crystal; symmetry; theory; result
triclinic ZrI2; P-1; r²SCAN+rVV10; "mean Bader basin volume (Zr) 18.3 Å³; mean Bader basin volume (I) 42.6 Å³"
triclinic Ca2Mo3O8; P-1; r²SCAN+U; "mean Bader basin volume (Ca) 12.7 Å³; mean Bader basin volume (Mo) 11.0 Å³; mean Bader basin volume (O) 14.5 Å³"
tetragonal MnCo3; P4/mmm; DFT (r2SCAN); "mean Bader basin volume (Mn) 11.1 Å³; mean Bader basin volume (Co) 11.8 Å³"
rhombohedral ZnNi2IrO6; R3; r²SCAN+U; "mean Bader basin volume (Zn) 8.9 Å³; mean Bader basin volume (Ni) 8.5 Å³; mean Bader basin volume (Ir) 10.8 Å³; mean Bader basin volume (O) 10.9 Å³"
cubic Zr7Te; Fm-3m; DFT (r2SCAN); "mean Bader basin volume (Zr) 21.5 Å³; mean Bader basin volume (Te) 30.3 Å³"
orthorhombic Y4O4Te3; Amm2; DFT (r2SCAN); "mean Bader basin volume (Y) 14.0 Å³; mean Bader basin volume (O) 14.8 Å³; mean Bader basin volume (Te) 36.1 Å³"
cubic SiO2; P213; DFT (r2SCAN); "mean Bader basin volume (Si) 2.7 Å³; mean Bader basin volume (O) 19.0 Å³"
monoclinic C9H7NO4Zn; C2/c; r²SCAN+rVV10; "mean Bader basin volume (N) 11.7 Å³; mean Bader basin volume (H) 5.9 Å³; mean Bader basin volume (Zn) 9.6 Å³; mean Bader basin volume (C) 8.2 Å³; mean Bader basin volume (O) 14.6 Å³"
orthorhombic BaZnInGa2; Imm2; DFT (r2SCAN); "mean Bader basin volume (Ba) 26.9 Å³; mean Bader basin volume (Zn) 20.1 Å³; mean Bader basin volume (In) 25.4 Å³; mean Bader basin volume (Ga) 23.3 Å³"
monoclinic CaLa3Mn4O12; Pm; r²SCAN+U; "mean Bader basin volume (Ca) 11.9 Å³; mean Bader basin volume (La) 17.1 Å³; mean Bader basin volume (Mn) 7.2 Å³; mean Bader basin volume (O) 11.8 Å³"
Ni3(P2O7)2; P21/c; r²SCAN+U; "mean Bader basin volume (Ni) 8.3 Å³; mean Bader basin volume (P) 2.8 Å³; mean Bader basin volume (O) 14.0 Å³"
tetragonal Ca2PdGa10; I4/mmm; DFT (r2SCAN); "mean Bader basin volume (Ca) 14.8 Å³; mean Bader basin volume (Pd) 20.1 Å³; mean Bader basin volume (Ga) 20.0 Å³"
trigonal IrTlPbH6; P3m1; DFT (r2SCAN); "mean Bader basin volume (Ir) 19.5 Å³; mean Bader basin volume (Tl) 30.0 Å³; mean Bader basin volume (Pb) 26.0 Å³; mean Bader basin volume (H) 7.4 Å³"
monoclinic La4CAs; C2/c; DFT (r2SCAN); "mean Bader basin volume (La) 29.9 Å³; mean Bader basin volume (C) 19.0 Å³; mean Bader basin volume (As) 36.9 Å³"
orthorhombic Sc4ZnSnO; Cmcm; DFT (r2SCAN); "mean Bader basin volume (Sc) 12.6 Å³; mean Bader basin volume (Zn) 33.7 Å³; mean Bader basin volume (Sn) 39.4 Å³; mean Bader basin volume (O) 12.1 Å³"
tetragonal K2CoWO2(PO4)2; P41212; r²SCAN+U; "mean Bader basin volume (K) 20.0 Å³; mean Bader basin volume (Co) 9.1 Å³; mean Bader basin volume (W) 8.8 Å³; mean Bader basin volume (P) 2.8 Å³; mean Bader basin volume (O) 15.6 Å³"